crystal	space group	method	remark	energy of mixing from YClBr2 and YClI2 in the C2/m structure [meV/atom]
Y2Cl2IBr3	P1	SCAN	doubtful: it includes the strain energy of another functional's geometry	2.330